| compound | space group | theory | remark | near-Fermi-level density of states (DOS, window half-width ≈ 0.2 eV) [states/eV per atom] | avg. Fermi velocity v_F [10⁵ m/s] | spin polarisation in the vicinity of the Fermi level [%] | maximum local spin moment [μ_B] |
|---|---|---|---|---|---|---|---|
| TaPtCoZn | F-43m, cubic | LDA | not the ground state | 0.978 | 2.655 | -18.29 | 0.534 |